Computed values

Calculations on Ta6TiRu (space group I4/mmm) with PET-MAD-S 1.6 (machine-learned potential) yield a minimum optical phonon frequency ω_min at the Γ point (imaginary modes negative) of 96.25 cm^-1.

Calculations on C3H6N8O (space group P21/c, no. 14) (at 2 GPa) with r2SCAN+D3(BJ) yield a minimum optical phonon frequency ω_min at the Γ point (imaginary modes negative) of 60.55 cm^-1.